Computed values

crystal	symmetry	functional	remark	net magnetization [μ_B/atom]	expt.
LuGa3Al8P12	P1	B3LYP	-	0.00	-
Ba4LaAu7F32 (barium lanthanum gold fluoride)	P1	r2SCAN	-	0.00	-
TaRhSi (tantalum rhodium silicide)	Pnma	r2SCAN	-	0.00	-
Cu2InGaS4	I-4	r2SCAN	-	0.00	-
Zn15CrHf16O48	P1	r2SCAN	the magnetic order is undecided	0.05	-
Pr-Hg-Tl compound PrHgTl	P-62m	r2SCAN	4f moments left out	0.00	-
ordered Cd0.75Zn0.25Te	I-42m	HSE06+D3	-	0.00	-
CrIn3Al8Sb12 (chromium indium aluminum antimonide)	P1	r²SCAN+rVV10	the magnetic order is undecided	0.12	-
PdTe	P42/m	r2SCAN	-	0.00	-
CeRu4Sb12 (cerium ruthenium antimonide)	Im-3	PBEsol	-	0.00	-
Zr3NiC (zirconium nickel carbide)	Cmcm	r2SCAN	-	0.00	-
SmThN2	R-3m	r2SCAN	4f moments left out	0.00	-
CaHo2ZrN4 (calcium holmium zirconium nitride)	Fmm2	r2SCAN	4f moments left out	0.00	-
AuGa26As27	F-43m	r2SCAN	-	0.00	-
TlGaTe2 (thallium gallium telluride)	I4/mcm	r²SCANh	-	0.00	-
SrPt4As6 (strontium platinum arsenide)	C2/c	r2SCAN	-	0.00	-
CuY3SiS7	P63	HSEsol	-	0.00	-
Sc5As4S	Immm	r2SCAN	-	0.00	-
Th3Pd4	R-3	r²SCAN+rVV10	-	0.00	-
Th3RuI3	P21/m	r²SCAN+rVV10	-	0.00	-
Ca-Sn compound CaSn	Cmcm	r2SCAN	-	0.00	-
Hg-1223 (HgCu3Ca2Ba2O8)	-	r2SCAN	-	0.00	-
Zn26InS27 (zinc indium sulfide)	F-43m	r²SCANh	the magnetic order is undecided	0.01	-
Gd3GaO6 (gadolinium gallium oxide)	Cmc21	r²SCAN+rVV10	the magnetic order is undecided	0.00	-
La2Co7	R-3m	r2SCAN	-	1.07	La2Co7 (P63/mmc): saturation moment per atom 0.733 μB
Lu7HfW8O32	C2	HSE06	the magnetic order is undecided	0.10	-
Ti8BN7	Fm-3m	r2SCAN	-	0.00	-
RbInTe2 (rubidium indium telluride)	I4/mcm	r2SCAN	-	0.00	-
Ag2KSbS4	I-42m	HSEsol	-	0.00	-
ZrSiO3	R-3	r²SCAN+U+rVV10	-	0.00	-
SnSiO3	P2/c	r²SCAN0	-	0.00	-
Ag2HgGeSe4	I-4	r²SCAN+rVV10	-	0.00	-